DFT results

BaLaAuSe3 [No. 11] by r²SCAN+rVV10 → elastic constant (C46) 1.6 GPa
CeYO2Se [No. 8] by r²SCAN shifted to the HSE06 gap → onset of direct absorption at 1 per μm 3.34 eV, calculated onset above band gap 0.30 eV, onset of direct absorption at 10 per μm 5.46 eV, direct absorption at 589 nm 0.00 per μm, efficiency of an ideal solar cell 0.5 μm thick by direct absorption 1.9 %
Nb2RhAu [No. 123] by r2SCAN meta-GGA → permittivity at 633 nm (ε1) -13, permittivity at 633 nm (ε2) 28
AgPtGaO4 [No. 74] by r2SCAN meta-GGA → shear modulus 45.6 GPa, Young's modulus 125 GPa, Poisson ratio 0.37, density 8.57 g/cm³, hydrostatic bulk modulus 160 GPa, universal anisotropy index 0.61
Fe2CrBr8 [Cm] by r²SCAN+U+rVV10 shifted to the HSE06 gap → refractive index at 589 nm (along b) 1.99, refractive index at 589 nm (at 32° from c) 2.28, refractive index at 589 nm (at 33° from a) 2.59
Bi3TeO7 [No. 20] by r2SCAN meta-GGA → electrons per atom (filled shells, Bi 6s) 1.8, band centre from the Fermi level (filled shells, Bi 6s) -9.65 eV, electrons per atom (filled shells, Bi 6p) 1.3, band centre from the Fermi level (filled shells, Bi 6p) -5.07 eV, electrons per atom (filled shells, Te 5s) 1.2, band centre from the Fermi level (filled shells, Te 5s) -9.73 eV
Cs3AlO3 [No. 14] by r2SCAN meta-GGA → volume 23.7 Å³ per atom
Au3Ge4 [No. 12] by r2SCAN meta-GGA → states at Fermi level with spin-orbit coupling 0.32 per eV per atom
Rb3Sc(BO3)2 [No. 164] by r²SCAN+SOC → r2SCAN gap with the coupling 3.18 eV
Hf4RhGa [I422] by r2SCAN meta-GGA (remark: metallic, and in good metals electrons carry most of the heat) → bulk over shear modulus 2.82, longitudinal sound speed 4.00 km/s, transverse sound speed 1.96 km/s, mean sound speed 2.21 km/s, Debye temperature 245 K, minimum lattice thermal conductivity 0.61 W/(m K)
AgSbSe2 [C2/c] by r²SCAN+rVV10 → gap slope with pressure -206 meV/GPa, calculated gap slope with log volume 4.53 eV, hydrostatic bulk modulus 22.0 GPa
TlNpSn2Cl8 [No. 2] by r²SCAN+U → sizes of spin moments (with spin-orbit coupling, Np) 3.57 μB, net spin moment (with spin-orbit coupling) 3.88 μB per formula unit